compound; symmetry; case; method; result
Ni1 Pt2; I4_1/amd; -; vdW-DF-C09; magnetic moment 0.4 μB per atom
Ni2 O7 P1 V1; Cm; substitutional Au on the Ni site, 1 out of 6; r2SCAN; maximum atom-resolved spin moment 1.694 μ_B